Simulation summary

Q: What does LAK on r2SCAN geometries give for an In atom (bonded to 6 O at 2.13 to 2.35 Å) in amorphous oxide of In and Zn in the atomic ratio 1:5 (defect-free quenched configuration #2) (remark: such values missed their lab check, which had only other elements; a learned potential made the glass)?
A: The quadrupole coupling C_Q of ¹¹⁵In is -180 MHz.

Task: estimate the LAK on r2SCAN geometries result for an In atom (bonded to 5 O; 3.30 Å from the defect) at interstitial H (charge -1; as H on metal; nearest metals Ga at 1.6 Å, In at 1.8 Å, Ga at 3.3 Å, In at 3.3 Å and In at 3.5 Å) in amorphous oxide of In and Ga in the atomic ratio 1:1 (remark: such values missed their lab check, which had only other elements; a learned potential made the glass; usually not the lowest form at this charge; includes a lasting rearrangement of the glass).
Answer: quadrupole coupling C_Q of ¹¹⁵In 345 MHz